Computed values

r2SCAN run on BaMgRh in P4/nmm finished: real permittivity ε′ at 633 nm = -3.4, Im(ε) at 633 nm = 20
HSE06 run on triclinic KZrF5 in P-1, No. 2 finished: computed smallest direct gap = 8.10 eV, computed electronic band gap E_g with SOC included = 8.10 eV
r²SCAN+rVV10 run on triclinic C9H7BrCuN3O2 in P-1, No. 2 finished: ∂E_g/∂p = -59.6 meV/GPa, computed ∂E_g/∂(ln V) = 0.97 eV, computed V(∂E_g^dir/∂V) = 0.97 eV, bulk modulus = 16.2 GPa
r²SCAN+rVV10 run on rhombohedral LaYAs2 in R-3m, No. 166 finished: DOS at E_F = 0.061 per eV per atom
r2SCAN run on tetragonal LaCuAs2 in I4/mmm, No. 139 finished: λ at the reflectance dip = 480 nm, dip reflectance = 41 %
r2SCAN run on orthorhombic ordered Hf0.25Ti0.75Ga in Pmma, No. 51 finished: Fermi-level DOS including spin-orbit effects = 0.58 per eV per atom
r²SCAN+rVV10 run on monoclinic NaIrCl4 in C2/m, No. 12 finished: Ir–Cl nearest-neighbor distance = 2.36 angstrom, Na–Cl nearest-neighbor distance = 2.71 angstrom
r²SCAN + spin-orbit coupling run on tetragonal V3NiAu in I4mm, No. 107 finished: MAE density = 0.67 MJ/m³, MAE = 0.14 meV per magnetic atom
HSE06 run on monoclinic RbK2SnSb3 in Cm, No. 8 finished: computed energy gap = 0.2 eV
r2SCAN run on Hf6MnSb2 in P-62m finished: hafnium 5d occupation number per atom = 3.1, occupied Hf 5d band centre relative to E_F = -1.99 eV, manganese 3d occupation number per atom = 5.7, occupied Mn 3d band centre relative to E_F = -2.46 eV, antimony 5s occupation number per atom = 1.4, occupied Sb 5s band centre relative to E_F = -10.64 eV
r2SCAN run on tetragonal Ca4PdAu3 in I4/mmm, No. 139 finished: interband ε_2 at 3 eV = 4.7, interband ε_2 at 5 eV = 5.9
r2SCAN run on AuSn4Sb in Cmcm finished: optical absorption per unit volume of a small spherical particle in water between 400 and 700 nm = 8.2 μm²/μm³, optical absorption per unit volume of a small spherical particle in water between 700 and 1350 nm = 1.8 μm²/μm³
HSE06 run on La2N2Te in C2/c finished: computed energy gap = 1.3 eV
r2SCAN run on orthorhombic CaMg6Al in Amm2, No. 38 finished: magnitude of e²qQ/h at the Al site = 6.91 MHz, position of the highest-frequency peak in the aluminum NQR spectrum = 1.98 MHz
HSE06 run on orthorhombic ErP5O14 (remark: 4f levels left out) finished: computed energy gap = 7.7 eV
r2SCAN run on tetragonal ZrPd6Bi in P4/mmm, No. 123 finished: stiffness coefficient c11 = 222 GPa, stiffness coefficient c12 = 131 GPa, stiffness coefficient c13 = 123 GPa, stiffness coefficient c33 = 212 GPa, stiffness coefficient c44 = 59.6 GPa, stiffness coefficient c66 = 76.1 GPa
r²SCAN+rVV10 run on La4ZrN4 in R-3m finished: interband ε_2 at 3 eV = 6.3, interband ε_2 at 5 eV = 5.5
r2SCAN run on rhombohedral PbZr(BO3)2 in R-3c, No. 167 finished: EFG V_zz (Pb) = -7.72 ×10²¹ V/m², Pb quadrupolar asymmetry parameter η_Q = 0.00, EFG V_zz (Zr) = -1.67 ×10²¹ V/m², Zr quadrupolar asymmetry parameter η_Q = 0.00, magnitude of e²qQ/h at the Zr site = 7.10 MHz, position of the highest-frequency peak in the zirconium NQR spectrum = 2.13 MHz
r²SCAN + spin-orbit coupling run on luzonite Ga0.75Al0.25As finished: valence-band Δ_SO = 0.32 eV, VB spin splitting = 0.00 meV, conduction band spin-splitting energy = 0.00 meV
r2SCAN run on triclinic NaPu2F8 in P-1, No. 2 finished: magnitude of the Pu spin magnetic moment with spin-orbit coupling = 3.86 Bohr magnetons, net spin magnetic moment including spin–orbit interaction = 8.69 μB per formula unit
r2SCAN run on monoclinic Rb2Ag(SCN)3 in P21/c, No. 14 finished: electron effective mass along the c axis = 0.74 mₑ, m_e*[010] = 1.0 mₑ, effective mass of electrons normal to the (100) plane = 1.5 mₑ
r²SCAN+rVV10 run on monoclinic NaLiTlCl3 in P21/m, No. 11 finished: electron effective mass m* = 0.91 mₑ
r²SCAN+rVV10 run on monoclinic CdGaCl5 in C2/c, No. 15 finished: VB1–VB2 splitting = 0.00 eV
r2SCAN run on hexagonal ZrRhSn in P-62m, No. 189 finished: modulus of rigidity (G) = 61.1 GPa, Young's modulus E = 162 GPa, Poisson ratio = 0.33, density ρ = 9.11 g/cm^3, bulk modulus = 155 GPa, A_U = 0.35